Pm-3m TmMg(110) on Ia-3 Lu2O3(110); r2SCAN+rVV10; minimum distance across the interface d_min 2.11 Å; interfacial dipole 2.61 eV